formula	symmetry	system	theory	remark	result
rhombohedral LaYI₂Cl₄	R32, no. 155	site: La1	r2SCAN+U, at the excited state's structure	-	energy depth of the 5d state of trivalent cerium below the conduction-band edge 1.03 eV
orthorhombic Ti₂OsAl	Pmma, no. 51	-	r2SCAN meta-GGA	-	net magnetic moment μ 0.00 μB/atom
rhombohedral ScV₇O₁₉	R-3, no. 148	-	r2SCAN meta-GGA	-	shear modulus μ 6 GPa; Young's modulus E 13 GPa
tetragonal ZrPd₃	I4/mmm, no. 139	-	r2SCAN meta-GGA	-	bulk modulus B 182 GPa
MgTi2N	P-3m1	-	r2SCAN meta-GGA	-	crystallographic density D_x 3.82 g cm⁻³; ΔE vs. competing phases 48 meV atom⁻¹; cohesive energy 5.01 eV atom⁻¹; total density of states (TDOS) at E_F 0.66 per eV per atom
ScHf3P4	Pm-3m	compare: mixture	DFT-LDA	-	V_LDA 17.08 Å³/atom; E_form calculated within the LDA -1.422 eV atom⁻¹
Ba2DyTaO6	I4/m	-	r2SCAN meta-GGA	4f levels left out	calculated bandgap 4.09 eV
Na2Y2Hg3	R-3m	-	r2SCAN+rVV10	-	crystallographic density D_x 7.84 g cm⁻³; ΔE vs. competing phases 112 meV atom⁻¹; cohesive energy 2.20 eV atom⁻¹; total density of states (TDOS) at E_F 0.61 per eV per atom